Calculated properties

Q: What does DFT-r2SCAN give for the (0001) rhombohedral O6Rh3Ru surface (R3, No. 146) (remark: may be polar)?
A: The surface energy is 1.39 J/m2.

Task: estimate the DFT-r2SCAN result for the (151) orthorhombic GeSiTi surface (Cmcm, No. 63).
Answer: surface energy 1.40 J/m2

Task: estimate the r2SCAN+rVV10 result for the (210) surface of CsAu (Fm-3m).
Answer: surface energy 0.24 J/m2

Q: What does r2SCAN+U give for the (011) surface of Mn2FeSbO6 (P21/c)?
A: The surface energy is 1.19 J/m2.

Q: What does r2SCAN+rVV10 give for the (010) monoclinic F8S surface (C2/m, No. 12)?
A: The surface energy is 0.09 J/m2.

Q: What does DFT-r2SCAN give for the (11-21) surface of Ti2TaO2N (P3121)?
A: The surface energy is 2.29 J/m2.

Q: What does DFT-r2SCAN give for the (01-12) surface of Ca9Y2O12 (P-3m1)?
A: The surface energy is 1.30 J/m2.

Task: estimate the r2SCAN+rVV10 result for the (001) orthorhombic Cs6O4Ta surface (C222_1, No. 20) (remark: perhaps lowered by a distortion).
Answer: surface energy 0.10 J/m2

Task: estimate the DFT-r2SCAN result for the (112) surface of Sr4Bi2Te (I-42d) (remark: may be polar).
Answer: surface energy 0.56 J/m2

Task: estimate the DFT-PBEsol result for the (001) tetragonal IrPt2Zr surface (P4/mmm, No. 123).
Answer: surface energy 2.82 J/m2

Task: estimate the DFT-r2SCAN result for the (001) triclinic Bi7O48PdPtSc7Sr16 surface (P-1, No. 2) (remark: may be polar).
Answer: surface energy 1.22 J/m2

Task: estimate the DFT-r2SCAN result for the (100) surface of AgAlSnS4 (I-4).
Answer: surface energy 0.52 J/m2